## V2Mn3Al (space group P4/mmm)
WC results
remark: doubtful: it includes the strain energy of another functional's geometry
E_form: -0.17 eV atom⁻¹